Calculated properties

Task: estimate the a search for surface states (r²SCAN) result for BaSr2MgSi2O8 (space group P-3m1) (remark: may differ on a face or cut of like energy).
Answer: calculated in-gap extent of occupied surface states above the bulk VBM 0.31 eV